First-principles data

crystal & space group & method & remark & energy of formation [eV/atom] \\
\hline
BaCa3Zr4O12 & P-42m, tetragonal & SevenNet-l3i5+D3(BJ) (machine-learned potential) & - & -3.26 \\
ordered WGe0.5Si1.5 & Aem2, orthorhombic & r²SCAN+rVV10 & doubtful: it includes the strain energy of another functional's geometry & -0.20 \\
Ca12N4As3P & Pm & rev-vdW-DF2 & doubtful: it includes the strain energy of another functional's geometry & -1.22 \\
Be3Te2S & Cc & PBEsol & - & -0.55 \\